Calculated properties

r²SCAN+rVV10 predicts that the reaction H(surface) + 1/2 Cl2(g) → Cl(surface) + 1/2 H2(g) on Ge(100)-(2×1), with one H on each dimer atom, after replacing 4.7 H per nm² by Cl (1.28 nm² cell) (remark: this method missed its lab check on metals) has a ΔEr averaged over coverage from 0 to this value of -1.60 eV.

rev-vdW-DF2//r²SCAN+rVV10 predicts that the reaction NH3(g) → N(surface) + 3/2 H2(g) on N adsorbed on clean Rh(111), coverage 5.4 nm⁻² (0.75 nm² slab cell) (remark: r2SCAN+rVV10 missed its lab check; r2SCAN+rVV10's magnetism here may be an artefact) has a ΔEr averaged over coverage from 0 to this value of 0.49 eV.

r²SCAN+rVV10 gives the reaction H(g) → H(surface) on H-saturated 4H-SiC(0001̄) (one H on each topmost C) after 4.1 H/nm² of adsorption (0.98 nm² slab cell) (remark: this method missed its lab check on metals; a rebuilt layer, which a real surface needn't reach; on the hexagonally stacked one of this polytype's two terraces) a ΔEr averaged over coverage from 0 to this value of -2.00 eV.

rev-vdW-DF2//r²SCAN+rVV10 gives the reaction F(g) → F(surface) on bare ZrN(100) following fluorine adsorption, 4.8 × 10¹⁴ cm⁻² F added (0.84 nm² slab cell) (remark: not checked against measurements) a ΔEr averaged over coverage from 0 to this value of -5.99 eV.

rev-vdW-DF2//r²SCAN+rVV10 predicts that the reaction NH3(g) → N(surface) + 3/2 H2(g) on initially bare Nb(110), after adsorbing 3.3 N per nm² (0.92 nm² cell) (remark: r2SCAN+rVV10 missed its lab check) has a ΔEr averaged over coverage from 0 to this value of -1.98 eV.